Calculated properties

- AlN (aluminum nitride), substitutional potassium on the aluminum site, charge +1, spin 3/2, about C3v symmetry, nucleus: Al with 4 N at 1.88 to 1.90 Å, 3.25 Å from the atom with the most spin, mean of 3 alike: DFT-HSE06 (remark: a state with opposed spins is lower; the ground state is unsure; the isotropic part lacks core polarization) isotropic ²⁷Al hyperfine coupling a 0.41 MHz, axial ²⁷Al hyperfine coupling b (A∥ = a + 2b) 0.27 MHz
- α-Al2O3 (space group R-3c), Be on Al's site, charge +2, spin 3/2, about C3 symmetry, nucleus: Al with 6 O at 1.83 to 2.00 Å, 2.0 Å from the atom with the most spin: PBEsol on HSE06 geometries (remark: the isotropic part lacks core polarization) isotropic ²⁷Al hyperfine coupling a -10.9 MHz, axial ²⁷Al hyperfine coupling b (A∥ = a + 2b) 0.01 MHz